r²SCAN gives Mn3FeAs2 (space group No. 99) a net spin moment of 1.02 μB per atom.

optB86b-vdW predicts that PbC2N2H7I2Br (space group P1) has a net spin moment of 0.00 μB per atom.

r²SCAN gives hexagonal Sb2Te (space group P-3m1) a net spin moment of 0.00 μB per atom.

r²SCAN predicts that BeP2 (space group P41212) has a net spin moment of 0.00 μB per atom.

rev-vdW-DF2 predicts that SrZnOSe (space group No. 63) has a net spin moment of 0.00 μB per atom.

r2SCAN+U gives Lu3Cu6ScIn2O12 (space group No. 12) a net spin moment of 0.00 μB per atom.

r2SCAN+rVV10 gives LiScS2 (space group No. 186) a net spin moment of 0.00 μB per atom.

HSE06 gives Ru2ZnAs2 (space group No. 116) a net spin moment of 0.00 μB per atom.

r2SCAN+rVV10 predicts that BeSiN2 (beryllium silicon nitride) (space group No. 29) has a net spin moment of 0.00 μB per atom.

HSE06 gives scheelite-type hafnium germanate a net spin moment of 0.00 μB per atom.

r²SCAN gives CaAuSn (space group F-43m) a net spin moment of 0.00 μB per atom.

r²SCAN predicts that Y4Ir7Ge6 (space group No. 229) has a net spin moment of 0.00 μB per atom.

HSE06 gives WO3 (tungstic oxide) (space group No. 176) a net spin moment of 0.00 μB per atom.

r2SCAN+D4 gives Sc3N2 (space group No. 164) a net spin moment of 0.00 μB per atom.

r²SCAN gives Zr3NbNi2 (space group No. 227) a net spin moment of 0.00 μB per atom.

HSE06 predicts that CdBeS2 (space group I-42d) has a net spin moment of 0.00 μB per atom.

r2SCAN+rVV10 gives K2Mg3Te4 (space group No. 21) a net spin moment of 0.00 μB per atom.

r²SCAN gives Ir6Sn5Bi (space group No. 157) a net spin moment of 0.00 μB per atom.

r²SCAN predicts that TaWSi4 (space group No. 129) has a net spin moment of 0.00 μB per atom.

r²SCAN predicts that LiNbO3-type zinc metagermanate has a net spin moment of 0.00 μB per atom.

r²SCAN predicts that Ba3GaAl5Si2O16 (space group No. 1) has a net spin moment of 0.00 μB per atom.

r²SCAN predicts that Cu4Zn3Ga (space group R-3m) has a net spin moment of 0.00 μB per atom.

HSE06+D3 predicts that Mg5GeS6 (space group No. 164) has a net spin moment of 0.00 μB per atom.

r2SCAN+rVV10 predicts that RuAsSe (space group P-1) has a net spin moment of 0.00 μB per atom.

r²SCAN gives K2HfSi3O9·H2O (space group No. 19) a net spin moment of 0.00 μB per atom.

r2SCAN+rVV10 predicts that Ge5As4P25 (space group No. 1) has a net spin moment of 0.00 μB per atom.

r2SCAN+U predicts that CaMnAlF7 (space group No. 10) has a net spin moment of 0.00 μB per atom.

HSE06 gives ordered Cd0.25Zn0.75Se (space group No. 215) a net spin moment of 0.00 μB per atom.

PBEsol predicts that Si3BC3N (space group No. 160) has a net spin moment of 0.00 μB per atom.

PBEsol predicts that Zr4CoNi (space group No. 97) has a net spin moment of 0.00 μB per atom.

r²SCAN gives AlAsO4 (space group I-4) a net spin moment of 0.00 μB per atom.

LDA gives Mo3C2 (space group C2/m) a net spin moment of 0.00 μB per atom.